DFT results

PBEsol gives InGa2P3 (space group No. 119) (+6.75% [100]/[001] shear strain) a hole mass (harmonic mean over directions) of 0.202 m_e, an energy relative to the unstrained cell of 17.35 meV/atom and a shear stress of 3.773 GPa. PBE gives LuGa2AlSe6 (space group No. 146) (remark: doubtful: the gap is so narrow that the bands may be inverted) a hole mass (harmonic mean over directions) of 0.906 m_e. r2SCAN predicts that Zn2SSe (space group No. 8) (+0.5% equibiaxial strain in (100)) has a hole mass (harmonic mean over directions) of 0.342 m_e. PW91 predicts that α-NaAlO2 (space group No. 166) (remark: doubtful) has a hole mass (harmonic mean over directions) of 2.244 m_e. PBEsol gives BaSrZr2O6 (space group No. 121) (remark: doubtful) a hole mass (harmonic mean over directions) of 2.770 m_e. PBEsol predicts that AgAlS2 (space group P3m1) has a hole mass (harmonic mean over directions) of 0.751 m_e. PBEsol predicts that InHF2 (space group No. 123) ((001) biaxial strain, ε_∥ = -2.4%, ε_⊥ = 0) has a hole mass (harmonic mean over directions) of 0.551 m_e, an energy relative to the unstrained cell of 16.13 meV/atom and a mean in-plane stress, positive in tension of -6.969 GPa. rSCAN gives Ga2AlP3 (space group Imm2) a hole mass (harmonic mean over directions) of 0.272 m_e. PBEsol predicts that ZrSi3C4 (space group R3m) has a hole mass (harmonic mean over directions) of 0.698 m_e. PBE gives TiSiO4 (space group P2) (+1.2% biaxial strain in the (001) plane) (remark: doubtful) a hole mass (harmonic mean over directions) of 2.078 m_e. PBEsol gives SrSe2 (space group No. 139) a hole mass (harmonic mean over directions) of 0.629 m_e. PBEsol predicts that In4AlP5 (space group Imm2) (at 4 GPa) has a hole mass (harmonic mean over directions) of 0.197 m_e.